| formula | space group | system | method | remark | result | experiment |
|---|---|---|---|---|---|---|
| MoWO6 | P4cc | - | PBEsol | - | lattice constant a 5.188 angstrom; lattice parameter c 7.980 angstrom | - |
| Ni3Al4 | C2/m | - | PBEsol | - | lattice constant a 8.648 angstrom; lattice parameter b 3.277 angstrom; lattice parameter c 6.125 angstrom; β (conventional cell) 95.12 degrees | - |
| rutile RuO2 | - | - | PBEsol | - | lattice constant a 4.466 angstrom; lattice parameter c 3.094 angstrom; ρ_calc 7.160 g/cm^3; mean NN distance 1.934 angstrom; separation of the closest pair of atoms 1.934 angstrom | a = 4.51, c = 3.11 Å (tetragonal), density 7.05 g/cm³ |
| defect chalcopyrite In2CdTe4 | - | Ga substituting for Cd, 1 in 5 | r²SCAN | - | lattice constant a 6.338 angstrom; lattice parameter c 12.62 angstrom; mean dopant–neighbour distance over the 4 closest atoms 2.705 angstrom; ΔV_atom/V_atom -0.556 % | - |
| Ti3CrN4 | C2/m | - | PBEsol | - | lattice constant a 9.704 angstrom; lattice parameter b 2.963 angstrom; lattice parameter c 5.100 angstrom; ρ_calc 5.787 g/cm^3; mean NN distance 2.045 angstrom; β (conventional cell) 100.1 degrees | - |
| Ga3Ta2 | P4/m | - | PBEsol | - | lattice constant a 6.309 angstrom; lattice parameter c 3.982 angstrom; ρ_calc 11.96 g/cm^3; mean NN distance 2.631 angstrom; separation of the closest pair of atoms 2.602 angstrom | - |
| HfZrO4 | Cmmm | Y substituting for Zr, 1 in 4 | PBEsol | - | lattice constant a 6.869 angstrom; lattice parameter b 6.915 angstrom; lattice parameter c 3.247 angstrom; mean dopant–neighbour distance over the 6 closest atoms 2.220 angstrom; ΔV_atom/V_atom 2.540 % | - |
| Bi2Sb2STeSe4 | Pm | - | PBE+D3(BJ) | - | lattice constant a 7.112 angstrom; lattice parameter b 4.096 angstrom; lattice parameter c 9.848 angstrom; ρ_calc 6.791 g/cm^3; mean NN distance 2.830 angstrom; β (conventional cell) 104.3 degrees | - |
| rhombohedral B4C | - | Si substituting for B (next to 5 B and 1 C), 8.33% Si | PBEsol | - | lattice constant a 5.745 angstrom; lattice parameter c 12.37 angstrom; mean dopant–neighbour distance over the 6 closest atoms 1.967 angstrom; ΔV_atom/V_atom 7.743 % | - |
| epsilon-Ti2N | P42/mnm | - | PBE | - | lattice constant a 4.954 angstrom; lattice parameter c 3.035 angstrom; ρ_calc 4.892 g/cm^3; mean NN distance 2.080 angstrom; separation of the closest pair of atoms 2.080 angstrom | a = 4.945, c = 3.034 Å (rutile), density 4.913 g/cm³ (X-ray density) |
| NiCoSi4 | P4/mmm | under -1% of biaxial strain in the (001) plane | PBEsol | - | lattice constant a 3.733 angstrom; lattice parameter c 5.398 angstrom | - |
| YPtSb | F-43m | Ag substituting for Pt, 1 in 16 | PBEsol | - | lattice constant a 6.542 angstrom; mean dopant–neighbour distance over the 8 closest atoms 2.873 angstrom; ΔV_atom/V_atom 0.584 % | - |
| La3Si2N3O4 | Immm | F substituting for O (next to 5 La and 1 Si), 25% F | PBE | - | lattice constant a 3.561 angstrom; lattice parameter b 3.861 angstrom; lattice parameter c 21.93 angstrom; mean dopant–neighbour distance over the 6 closest atoms 2.700 angstrom; ΔV_atom/V_atom 4.213 % | - |
| Zn3CdSe3Te | Cm | Sb substituting for Zn (site 1 of 3), 16.7% Sb | PBEsol | - | lattice constant a 15.94 angstrom; lattice parameter b 4.147 angstrom; lattice parameter c 7.247 angstrom; mean dopant–neighbour distance over the 4 closest atoms 2.862 angstrom; ΔV_atom/V_atom 3.844 % | - |
| Mo2S3Se | Pmm2 | Te substituting for Se, 1 in 4 | PBE+D3(BJ) | - | lattice constant a 3.191 angstrom; lattice parameter b 12.40 angstrom; lattice parameter c 5.520 angstrom; mean dopant–neighbour distance over the 3 closest atoms 2.688 angstrom; ΔV_atom/V_atom 1.777 % | - |
| Os | P63/mmc | substitutional Al, 1 in 36 | PBEsol | - | lattice constant a 2.727 angstrom; lattice parameter c 4.321 angstrom; mean dopant–neighbour distance over the 12 closest atoms 2.725 angstrom; ΔV_atom/V_atom 0.099 % | - |
| CsAu3O2 | P-3m1 | Ba substituting for Cs, 16.7% Ba | PBEsol | - | lattice constant a 5.846 angstrom; lattice parameter c 4.934 angstrom; mean dopant–neighbour distance over the 18 closest atoms 3.812 angstrom; ΔV_atom/V_atom -3.079 % | - |
| TlMgLi2 | Fm-3m | Zn substituting for Tl, 12.5% Zn | PBEsol | - | lattice constant a 6.631 angstrom; mean dopant–neighbour distance over the 8 closest atoms 2.829 angstrom; ΔV_atom/V_atom -1.647 % | - |
| α-Al2O3 | R-3c | - | PBE | - | lattice constant a 4.817 angstrom; lattice parameter c 13.14 angstrom | a = 4.759 Å (α (corundum)) |
| Ni2LaSi2 | Fmmm | - | PBEsol | - | lattice constant a 5.753 angstrom; lattice parameter b 5.786 angstrom; lattice parameter c 9.541 angstrom; ρ_calc 6.535 g/cm^3; mean NN distance 2.487 angstrom; average distance from Si to its 5 nearest neighbors 2.368 angstrom | - |
| MoCuNaN2 | P-4m2 | - | PBE | - | lattice constant a 3.610 angstrom; lattice parameter c 5.664 angstrom; ρ_calc 4.735 g/cm^3; mean NN distance 2.162 angstrom; average distance from Na to its 6 nearest neighbors 2.666 angstrom | - |
| GeSb2SeTe3 | R3m | under -1.5% of biaxial strain in the (0001) plane (on the ordered crystal's own axes) | rVV10 | - | lattice constant a 4.225 angstrom; lattice parameter c 41.95 angstrom | - |
| Au5Cd8 | I-43m | Ga substituting for Au (13-fold site), 1 in 10 | r²SCAN | - | lattice constant a 10.04 angstrom; mean dopant–neighbour distance over the 13 closest atoms 3.104 angstrom; ΔV_atom/V_atom 0.945 % | - |
| HgCdBr2I2 | P-4m2 | - | PBE+D3(BJ) | - | lattice constant a 4.316 angstrom; lattice parameter c 11.80 angstrom | - |
| PtSnS | P213 | I substituting for S, 12.5% I | PBEsol | - | lattice constant a 6.182 angstrom; mean dopant–neighbour distance over the 4 closest atoms 2.705 angstrom; ΔV_atom/V_atom 3.515 % | - |
| novgorodovaite (CaCH2O3Cl) | - | Br substituting for Cl, 1 in 4 | r²SCAN | - | lattice constant a 9.841 angstrom; lattice parameter b 7.352 angstrom; lattice parameter c 6.948 angstrom; mean dopant–neighbour distance over the 2 closest atoms 2.199 angstrom; ΔV_atom/V_atom 1.434 % | - |
| AlBaSiH | P3m1 | Ti substituting for Al, under +0.5% of biaxial strain in the (0001) plane (on the ordered crystal's own axes), 1 in 9 | PBE | - | lattice constant a 4.350 angstrom; lattice parameter c 5.223 angstrom; average distance from the dopant atom to the nearest neighboring atom 1.811 angstrom; ΔV_atom/V_atom 0.266 % | - |
| W2MoS6 | Cm | - | rVV10 | - | lattice constant a 16.72 angstrom; lattice parameter b 3.217 angstrom; lattice parameter c 6.474 angstrom; ρ_calc 6.529 g/cm^3; mean NN distance 2.436 angstrom; β (conventional cell) 106.7 degrees | - |
| BiSbSeTe2 | - | I substituting for Te (site 2 of 4) in a sheet, 1 in 8 | PBE | - | lattice constant a 4.369 angstrom; lattice parameter b 7.462 angstrom; vertical height h between the lowest and highest atoms 7.390 angstrom; mean dopant–neighbour distance over the 6 closest atoms 3.319 angstrom; relative change in area per atom 2.851 % | - |
| MoTe2 | P21/m | In substituting for Mo (site 1 of 2), 12.5% In | PBE+D3(BJ) | - | lattice constant a 6.380 angstrom; lattice parameter b 3.525 angstrom; lattice parameter c 13.31 angstrom; mean dopant–neighbour distance over the 8 closest atoms 2.973 angstrom; ΔV_atom/V_atom 2.480 % | - |
| WO3 | Cmcm | Mo substituting for W, 1 in 8 | PBE | doubtful: the cells may differ in a second way, such as a distortion that only some of them made, so their differences needn't come from the stated change | lattice constant a 5.508 angstrom; lattice parameter b 5.516 angstrom; lattice parameter c 7.563 angstrom; mean dopant–neighbour distance over the 6 closest atoms 1.937 angstrom; ΔV_atom/V_atom -0.116 % | - |
| Ir3CoCu2Al6 | Amm2 | - | PBEsol | - | lattice constant a 5.889 angstrom; lattice parameter b 4.182 angstrom; lattice parameter c 12.57 angstrom | - |